Simulation summary

NaYSeS [Cm] by SevenNet-0 (machine-learned potential) -> G_Hill 22.24 GPa, Hill-averaged Young's modulus 56.48 GPa, highest Gamma-point phonon wavenumber of the calculated cell 240.8 1/cm, ΔH_mix relative to NaYS₂ (R3̄m) and NaYSe₂ (R3̄m) 4.012 meV atom⁻¹, VRH Poisson's ratio 0.270, longitudinal wave velocity of the polycrystalline aggregate 4.330 km s⁻¹